Simulation summary

r2SCAN predicts that a neutral Al vacancy in RhAl [Pm-3m] (rich limits set by the pure elements or spontaneous vacancies, ignoring other compounds) (remark: not checked against measurements) has a formation energy (Rh-rich) of 0.00 eV and a formation energy (Al-rich) of 1.78 eV.

PBEsol gives the band of the Ga-O stretch of OH bonded to two Ga (mixed with the In-O stretch of OH bonded to Ga and In; the lower in wavenumber of 2 such; one mode per cell) at the reacting site after the step O-GaMe2* + H2O → O-GaMe(OH)* + CH4 (earlier: GaMe3 binds at O-H and loses Me as CH4) on amorphous InGaZnO4 with 6.9 OH per nm² (1.2 nm² cell) (remark: not checked against measurements; one small patch, and a learned potential made the glass; the product may have lower forms; less sure, as it couples to atoms that were held; rough, from few k-points) an infrared intensity (per cell, summed over both in-plane directions) of 53 km/mol.

PBE0-D3(BJ)/SMD//B3LYP-D4 predicts that the aqueous cleavage of the Si-O bond of Si(OH)2-O in the ring Si(OH)2O(SiH2O)4 (a cluster model of SiO2) by water (helped by NH3) (3 further explicit waters, etchant at 1 mol/L, associative path) (remark: this method missed its lab check) has a Gibbs energy barrier at 25 °C (largest rise from the reactants or any minimum reached first) of 60.9 kJ/mol and a log10 of the Eyring rate per bond in s⁻¹ (25 °C, 1 mol/L of etchant) of 2.1.

ωB97M-V/SMD//B3LYP-D4 predicts that the H₃PO₄-mediated splitting of the Zr–O bond in the Zr(OSiH₃)₂(OH)-OSiH₃ cluster model of zirconium silicate in aqueous media (3 added explicit waters, c(etchant) = 1 mol/L, via initial addition of the new group to the metal) (remark: this method missed its lab check; includes the metal's uptake of water; the metal may hold too few waters; forms with a further bridge, which can be much lower, were left out) has an electronic energy of the reactant complex relative to the separated reactants of -139.1 kJ/mol, an electronic energy of the first transition state relative to the separated reactants (Zr-O forms) of -107.5 kJ/mol, an electronic energy of the first intermediate relative to the separated reactants (with the bond whole and a new group other than water on the metal) of -161.8 kJ/mol, an electronic energy of the second transition state relative to the separated reactants (H transfer) of -127.8 kJ/mol, an electronic energy of the second intermediate relative to the separated reactants (with the bond whole and a new group other than water on the metal) of -133.9 kJ/mol and an electronic energy of the third transition state relative to the separated reactants (Zr-O breaks) of -109.0 kJ/mol.

LAK with a full core hole on r²SCAN geometries predicts that an O atom (neighbours Zn at 1.95 Å (which has 5 O), Zn at 2.04 Å (5 O), In at 2.18 Å (5 O), In at 2.24 Å (6 O)) in amorphous In-Zn mixed oxide with a molar In-to-Zn ratio of 5:1 (defect-free cell from quench 5, reconstructed into a lower-energy geometry, 1 eV spectral smearing, energy scale anchored to the experimental peak of ZnO) (remark: not checked against measurements; a learned potential made the glass) has a peak cross-section of the O K-edge absorption (1st of 3 peaks) of 1.31 Mb, a peak cross-section of the O K-edge absorption (2nd of 3 peaks) of 0.85 Mb and a peak cross-section of the O K-edge absorption (3rd of 3 peaks) of 0.34 Mb.

r²SCAN with HSE06 band edges predicts that Zr on Zn's site in MgZn7Se8 [F-43m] (an ordered alloy, on the 4b site with 4 Se neighbours at a mean 2.47 Å) has a zero phonon line (hole capture at charge +1) of 1.43 eV, a relaxation energy (hole capture at charge +1) of 0.36 eV, a mean phonon energy (hole capture at charge +1) of 25 meV, a lower bound on the Huang Rhys factor (hole capture at charge +1) of 14.8, a classical barrier to nonradiative capture (hole capture at charge +1) of 0.79 eV and an emission width at 300 K (hole capture at charge +1) of 0.33 eV.

r²SCAN ΔSCF predicts that an O atom (of a hydroxyl; neighbours Zn at 1.96 Å (which has 5 O), Zn at 2.02 Å (4 O), Zn at 2.03 Å (4 O); H at 0.968 Å; 0.97 Å from the defect) at interstitial H (charge +1; as a hydroxyl; nearest metals Zn at 2.5 Å, Zn at 2.6 Å, Zn at 2.6 Å, Zn at 2.7 Å and Zn at 2.9 Å) in amorphous In-Zn mixed oxide with a molar In-to-Zn ratio of 1:2 (remark: a learned potential made the glass; without the cell's charged background, about 0.2 eV higher per unit of positive charge) has a core-level O 1s binding-energy shift (relative to its element's mean in the defect-free film) of 1.91 eV.

r²SCAN+rVV10 predicts that F-covered Nb(110) at a coverage of 9.8 F atoms/nm², starting from the clean surface (0.92 nm² supercell) (remark: from a provisional projection) has a mean F-Nb ICOHP (added F bonded to 3 Nb) of -2.11 eV and a mean F-Nb bond order ICOBI (added F bonded to 3 Nb) of 0.22.

HSE06 ΔSCF on r²SCAN geometries gives Ge on Si's site next to O on C's site in 4H-SiC [P63mc] (4H polytype, charge +2, on the C site with 4 Si at 1.88 to 1.90 Å and the Si site with 4 C at 1.89 to 1.90 Å, atom: O with 3 Si at 1.94 Å and 1 Ge at 2.24 Å, part of the defect) (remark: such values missed their lab check) a core-level O 1s binding-energy shift (relative to O on C's site at charge +2) of -0.14 eV.

PBE0-D3(BJ)/SMD//B3LYP-D4 gives the aqueous cleavage of the Si-Si bond of SiH3-SiH3 (a cluster model of silicon) by OH⁻ (4 further explicit waters, etchant at 1 mol/L, associative path) (remark: this method missed its lab check) a Gibbs energy barrier at 25 °C (largest rise from the reactants or any minimum reached first) of 49.5 kJ/mol and a log10 of the Eyring rate per bond in s⁻¹ (25 °C, 1 mol/L of etchant) of 4.1.

RPBE//rev-vdW-DF2 predicts that the splitting of surface-bound SiH₂I₂ into adsorbed SiHI₂ and one hydrogen adatom on the silicon-terminated (101̄2) face of TaSi₂ precovered with 6.5 iodine atoms per square nanometer (supercell area of 1.53 nm²) (remark: not checked against measurements; the surface itself rearranges; an adsorbed state may be short-lived; it may split as it lands; the layer rearranges into a higher form than its reference, and a lower one may exist; the search may have missed a lower arrangement of the layer) has a reaction energy (each species adsorbed separately) of 1.78 eV.

HSE06 gives the (Cuᵢ–B_Si) defect complex in alpha-quartz silica (μ_tot(q = 0) = 0 μB, μ_tot(q = -1) = 1 μB) (remark: one charge is never the lowest (negative U); from an extrapolated curve; such values missed their lab check) a relaxation energy (charge -1, from the geometry of charge 0) of 2.10 eV and a Huang Rhys factor (charge -1, from the geometry of charge 0) of 58.